Calculated properties

intermediate of the gas-phase ligand exchange Ru(CH3)Cp(CO)2 + AlCl3 → Ru(CH3)Cl(CO)2 + AlCpCl2, spin multiplicity 1, containing both the breaking and the forming bonds by ωB97X-D3(BJ) => Ru-C distance (bond that the reaction breaks) 2.60 Å, Ru-C Mayer bond order (bond that the reaction breaks) 0.50, Al-Cl distance (bond that the reaction breaks) 2.19 Å, Al-Cl Mayer bond order (bond that the reaction breaks) 0.83, Ru-Cl distance (bond that the reaction forms) 2.48 Å, Ru-Cl Mayer bond order (bond that the reaction forms) 0.44
intermediate of the gas-phase ligand exchange Ru(EtCp)(dmpd) + AlCl3 → Ru(dmpd)Cl + Al(EtCp)Cl2, singlet, with both the old and the new bonds; dmpd: 2,4-dimethylpentadienyl by ωB97X-D3(BJ) => Ru-C distance (bond that the reaction breaks) 2.39 Å, Ru-C Mayer bond order (bond that the reaction breaks) 0.77, Al-Cl distance (bond that the reaction breaks) 2.18 Å, Al-Cl Mayer bond order (bond that the reaction breaks) 0.82, Ru-Cl distance (bond that the reaction forms) 2.51 Å, Ru-Cl Mayer bond order (bond that the reaction forms) 0.43
the transition state of the gas-phase reaction Ru(C2H5)Cp(CO)2 + Si(NH2)(OSiH3)3 → Ru(NH2)Cp(CO)2 + Si(OSiH3)3(CH2CH3), singlet path; second reactant: a molecular model of an amino group on oxide; surface modeled: silicon oxynitride by ωB97X-D3(BJ) => Ru-C distance (breaking bond) 3.01 Å, Ru-C Mayer bond order (breaking bond) 0.10, Si-N distance (breaking bond) 1.78 Å, Si-N Mayer bond order (breaking bond) 0.97, Ru-N distance (forming bond) 2.95 Å, Ru-N Mayer bond order (forming bond) 0.15
transition state of the gas-phase reaction Ru(EtCp)(dmpd) + Si(NH2)4 → Ru(dmpd)(NH2) + Si(NH2)3(cyclo[C(CH2CH3)CHCHCHCH]), singlet path, step 1 of 2; second reactant: a molecular model of an amino group; surface modeled: silicon nitride; dmpd: 2,4-dimethylpentadienyl by ωB97X-D3(BJ) (remark: another of the model's groups binds in the highest saddle, which may lie too low) => Ru-C distance (bond that the reaction breaks) 2.20 Å, Ru-C Mayer bond order (bond that the reaction breaks) 1.09, Si-N distance (bond that the reaction breaks) 1.90 Å, Si-N Mayer bond order (bond that the reaction breaks) 0.82, Ru-N distance (bond that the reaction forms) 2.11 Å, Ru-N Mayer bond order (bond that the reaction forms) 0.54
gas-phase formation of Ru(CH<sub>3</sub>)<sub>3</sub>Cl and Al(CH<sub>3</sub>)<sub>2</sub>Cl from Ru(CH<sub>3</sub>)<sub>2</sub>Cl<sub>2</sub> and Al(CH<sub>3</sub>)<sub>3</sub> via ligand exchange by ωB97X-D3(BJ) => Ru-C distance (new bond in the first product) 1.98 Å, Ru-C Mayer bond order (new bond in the first product) 1.11, Hirshfeld charge on the Ru in the first product 0.50 e, Al-Cl distance (new bond in the second product) 2.11 Å, Al-Cl Mayer bond order (new bond in the second product) 1.14, Hirshfeld charge on the Al in the second product 0.58 e
the transition state of the gas-phase protolysis Ru(CH2CHCH2)2(cod) + HI → Ru(CH2CHCH2)(cod)I + CH3CHCH2, singlet path, step 1 of 2; cod: 1,5-cyclooctadiene by ωB97X-D3(BJ) => Ru-C distance (bond that the reaction breaks) 2.16 Å, Ru-C Mayer bond order (bond that the reaction breaks) 1.67, H-I distance (bond that the reaction breaks) 1.97 Å, H-I Mayer bond order (bond that the reaction breaks) 0.55, Ru-I distance (bond that the reaction forms) 4.08 Å, Ru-I Mayer bond order (bond that the reaction forms) 0.09